Calculated properties

rhombohedral CsReCl6 (R-3m)
functional: PBEsol
D(E) averaged from about 0.2 eV below to about 0.2 eV above EF: 0.607 states/eV per atom
spin polarization near EF: 99.82 %
largest on-site spin moment: 1.101 μB

Fe5RhPt2 (I4/mmm), +1% biaxial strain in the (001) plane
functional: PBEsol
D(E) averaged from about 0.2 eV below to about 0.2 eV above EF: 1.195 states/eV per atom
spin polarization near EF: -23.14 %
largest on-site spin moment: 2.744 μB
E_MAE (easy axis > 0): 1.084 meV atom⁻¹
uniaxial magnetocrystalline anisotropy constant Ku (positive for easy axis): 13.59 MJ/m³
atomic orbital magnetic moment (most magnetic element): 0.078 μB

trigonal PbGe3C2 (P3m1), -2.25% biaxial strain in the (11-20) plane, other dimensions held
functional: PBEsol
D(E) averaged from about 0.2 eV below to about 0.2 eV above EF: 0.146 states/eV per atom
E(ε) − E(0): 12.95 meV atom⁻¹
average of the two in-plane principal stresses (tension taken as positive): -5.411 GPa

Heusler MnCo2Si (Fm-3m)
functional: LDA
D(E) averaged from about 0.2 eV below to about 0.2 eV above EF: 0.391 states/eV per atom
Fermi-surface average of vF: 4.181 10⁵ m/s
spin polarization near EF: 50.51 %
largest on-site spin moment: 2.780 μB
experiment: ordered moment = 3.6 μB (L21, for Mn)

tetragonal UGeSe (I4/mmm), +0.5% uniaxial strain along [001]
functional: LDA
D(E) averaged from about 0.2 eV below to about 0.2 eV above EF: 1.825 states/eV per atom
spin polarization near EF: 69.74 %
largest on-site spin moment: 1.569 μB
experiment: unstrained UGeSe (UGeTe type, I4/mmm): ordered moment = 0.3 μB (for U)

trigonal BaSi2 (P-3m1), +0.8% uniaxial strain along [11-20]
functional: vdW-DF-C09
D(E) averaged from about 0.2 eV below to about 0.2 eV above EF: 0.335 states/eV per atom
Fermi-surface average of vF: 5.841 10⁵ m/s
E(ε) − E(0): 0.469 meV atom⁻¹
uniaxial stress (tension positive): 0.653 GPa

rhombohedral CuInSn2O6 (R3)
functional: LDA
D(E) averaged from about 0.2 eV below to about 0.2 eV above EF: 0.737 states/eV per atom

rhombohedral Lu2SiSe (R-3m)
functional: r2SCAN-L
D(E) averaged from about 0.2 eV below to about 0.2 eV above EF: 0.162 states/eV per atom
Fermi-surface average of vF: 5.289 10⁵ m/s

EuPd (Cmcm)
functional: r2SCAN
remark: doubtful: the average over energy may be far from the value at the Fermi level itself, and can even change the other way
D(E) averaged from about 0.2 eV below to about 0.2 eV above EF: 3.029 states/eV per atom

cubic perovskite BaFeO3, +1.2% uniaxial strain along [111]
functional: SCAN
D(E) averaged from about 0.2 eV below to about 0.2 eV above EF: 0.135 states/eV per atom
spin polarization near EF: 66.73 %
largest on-site spin moment: 3.458 μB

Ti2CoPd2Si4 (P-3m1)
functional: r2SCAN+rVV10
D(E) averaged from about 0.2 eV below to about 0.2 eV above EF: 0.576 states/eV per atom

orthorhombic YIrGe2 (Cmcm), at 3 GPa
functional: HSEsol
D(E) averaged from about 0.2 eV below to about 0.2 eV above EF: 0.333 states/eV per atom

Mn6BSi2 (P-62m), spins ferromagnetic
functional: SCAN
D(E) averaged from about 0.2 eV below to about 0.2 eV above EF: 0.460 states/eV per atom
spin polarization near EF: -6.77 %
largest on-site spin moment: 3.077 μB

Ti3Co3GeSi2 (P-6)
functional: LDA
D(E) averaged from about 0.2 eV below to about 0.2 eV above EF: 0.785 states/eV per atom

TiCu2Al (Fm-3m), +1.2% biaxial strain in the (111) plane
functional: TM
D(E) averaged from about 0.2 eV below to about 0.2 eV above EF: 0.428 states/eV per atom
Fermi-surface average of vF: 4.951 10⁵ m/s

SnBiAs2 (R3m)
functional: HISS
D(E) averaged from about 0.2 eV below to about 0.2 eV above EF: 0.470 states/eV per atom
Fermi-surface average of vF: 6.555 10⁵ m/s